Compound & Symmetry & System & Theory & Lattice heat conductivity [W/m·K] & κ$_{lat}$ without phonon-isotope scattering [W/m·K] & Lattice thermal conductivity κ$_{L}$ for 100 nm grains [W/m·K] & Lattice contribution to the thermal diffusivity [mm²/s] & Isochoric heat capacity Cv [MJ/(m³ K)] & Anharmonic phonon line width in % of frequency (heat-capacity-weighted average) \\
\hline
K$_{4}$PbO$_{4}$ & No. 2 & at 300 K & DFT-r2SCAN & 1.2 & 1.2 & 1.0 & 0.67 & 1.78 & 6.0 \\